First-principles data

polar orthorhombic (Pca21) Hf0.5Zr0.5O2 with Sr on 3.12% of the cation sites and compensating vacancies on 1.56% of the O sites, clamped to the polar phase's (001) plane at -3% biaxial strain, in its own lowest orientation, one quasi-random Zr16Hf15SrO63 cell by LDA (remark: not checked against measurements) → pseudocubic lattice parameter, shortest axis 4.853 angstrom, b$_{pc}$ (a$_{pc}$ ≤ b$_{pc}$ ≤ c$_{pc}$) 5.051 angstrom, longest pseudocubic lattice parameter 5.269 angstrom
ordered Hf$_{0.5}$Zr$_{0.5}$O$_2$ (Pc), W–Sr complex (W$_{\mathrm{Hf}}$–Sr$_{\mathrm{Hf}}$), polar orthorhombic phase, Hf and Zr in alternate (001) planes, charge -2, spin 1, about C1 symmetry, nucleus: Hf with 7 O at 2.04 to 2.25 Å, 3.49 Å from the atom with the most spin by HSE06 (remark: hardly checked against measurements for such a metal; the isotropic part lacks core polarization) → A$_{iso}$(¹⁷⁷Hf) 6.79 MHz, axial part (A∥ − A$_{iso}$)/2 of the ¹⁷⁷Hf hyperfine tensor 0.35 MHz
silicon (111) surface with one CH$_3$ bonded to every outermost atom, surface Si atom (bonded to 3 Si, and to C of the adsorbate; 1.9 Å below the adsorbate-free surface's top heavy atom) beside reacted C2H4 (turned into C3H7 (with CH3 from the slab, on Si)), coverage 0.87 per nm² by PBEsol ΔSCF on r2SCAN+rVV10 geometries (remark: other products may be lower) → Si 2p3/2 binding energy (referenced to the vacuum level of the adsorbate-free surface, calibrated to one measured line) 103.40 eV, XPS chemical shift of Si 2p3/2 from the substrate component 0.20 eV
the reaction Ru(EtCp)(dmpd)* + O* → Ru(dmpd)* + cyclo[C(CH2CH3)CHCH(O)CHCH]* on Ru(10-11), dmpd: 2,4-dimethylpentadienyl by rev-vdW-DF2 (remark: this method missed its lab check; only an estimate, as no saddle converged) → reaction barrier referenced to the separately adsorbed reactants 1.43 eV
bare Ag(111), band of the rock of CH3 bonded to Si (the highest in wavenumber of 3 such; 3 modes per cell) at the reacting site after the step SiMe3(NMe2) → SiMe3* + NMe2*, 1.2 nm² cell by rev-vdW-DF2 (remark: such values missed their lab check in r2SCAN+rVV10; the product may have lower forms) → intensity-weighted harmonic frequency ΣI_iω_i/ΣI_i 810 cm^-1
elementary step Co(CH$_3$C(O)CC(CH$_3$)O)(acac)_ad → Co(acac)_ad + CH$_3$C(O)CC(CH$_3$)O_ad on the Co/Si-terminated (110) face of CoSi$_2$, acac: acetylacetonate by optB88-vdW//rev-vdW-DF2 (remark: the same calculation in rev-vdW-DF2 missed its lab check; the barrier may be too low, as DFT didn't follow the whole path; the barrier may be far too high, as the path may not begin at the reactant's lowest pose) → barrier height from the adsorbed reactant to the transition state 0.53 eV
antiferroelectric PbZrO$_3$, Na interstitial by HSE06 (remark: a lower state may be missing; the carriers may be the host's own; a further charge may be stable; this method missed its lab check) → only thermodynamically stable charge state 1 e
MgO (Fm-3m), Cu on Mg's site, neutral, 1 unpaired electron, 1e20 defects/cm³ by HSE06 (partly with r2SCAN force constants) + T-matrix and Boltzmann transport (remark: the same calculation in r2SCAN missed its lab check; leaves out scattering by the defect's spin or reorientation; from a small supercell, whose images affect the defect strongly) → mode-averaged phonon-defect scattering rate at 2 THz with only the interatomic force constants (IFCs) perturbed 41 ns⁻¹, mode-averaged phonon-defect scattering rate at 3 THz with only the interatomic force constants (IFCs) perturbed 290 ns⁻¹, mode-averaged phonon-defect scattering rate at 4 THz with only the interatomic force constants (IFCs) perturbed 150 ns⁻¹, mode-averaged phonon-defect scattering rate at 6 THz with only the interatomic force constants (IFCs) perturbed 55 ns⁻¹, mode-averaged phonon-defect scattering rate at 8 THz with only the interatomic force constants (IFCs) perturbed 31 ns⁻¹, mode-averaged phonon-defect scattering rate at 12 THz with only the interatomic force constants (IFCs) perturbed 49 ns⁻¹